formula; space group; case; method; remark; result; experimental value
HfNb2TiSi4; R3m; -; MACE-MPA-0 (machine-learned potential); -; enthalpy of formation -0.38 eV per atom; -
Ta3NbC4; R-3m; +3% biaxial strain in the (0001) plane; PET-MAD-S 1.6 (machine-learned potential); -; "strain energy per atom 23.05 meV atom⁻¹; average of the two in-plane principal stresses (tension taken as positive) 11.56 GPa"; -
PI3; R-3; at 2 GPa; rev-vdW-DF2; -; cell volume per atom 31.9 A^3/atom; -
Pb2FeNbO6; P4/mmm; -; GGA-PBE; doubtful; cell volume per atom 13.1 A^3/atom; -
rhombohedral SbI3; R-3; +3% biaxial strain in the (0001) plane; PET-MAD-S 1.6+D3(BJ) (machine-learned potential); -; "strain energy per atom 5.878 meV atom⁻¹; average of the two in-plane principal stresses (tension taken as positive) 0.712 GPa"; -
rock-salt RbCl; Fm-3m; -; r²SCAN; -; "one-third of the trace of the high-frequency dielectric tensor 2.243; isotropically averaged refractive index n(λ → ∞) 1.498; birefringence Δn (ne − no) 0.000"; electronic permittivity = 2.2 (low temperature), refractive index = 1.4936 (cubic, at 589 nm)
CaSrSn2O6; Fm-3m; -; GGA-PBEsol; -; B0 160 GPa; -
MgCdZnSe3; P3m1; -; GGA-PBEsol; -; Debye temperature from elastic constants 220.4 K; -